formula & symmetry & method & elastic Debye temperature θ$_D$ [K] \\
\hline
Ga5PSb4 & R3m & DFT (PBEsol) & 271.5 \\
Lu$_2$N & R$\bar{3}$m, #166 & HSEsol & 272.2 \\
In4GaP3Sb2 & Imm2 & PET-OMat-S (machine-learned potential) & 247.2 \\
Al$_2$AgZr & P4/mmm, #123 & DFT (PBEsol) & 417.6 \\
GaTlLi$_2$Te$_4$ & I$\bar{4}$, #82 & DFT (PBEsol) & 148.8 \\
HgSbP & P3m1, #156 & DFT (PBEsol) & 172.2 \\
PdNiTi$_4$ & Cmmm, #65 & DFT (PBEsol) & 429.3 \\
CuY$_2$Te & R3m, #160 & DFT (PBEsol) & 233.9 \\
RhAuS$_2$ & R$\bar{3}$m, #166 & DFT (r2SCAN) & 269.3 \\
Y$_4$AsP$_2$Se & P2/m, #10 & BEEF-vdW & 384.8 \\
Ge5SSe2Te2 & Cm & DFT (PBEsol) & 271.1 \\
ThMgLi$_2$Te$_4$ & P2/m, #10 & DFT (PBEsol) & 197.0 \\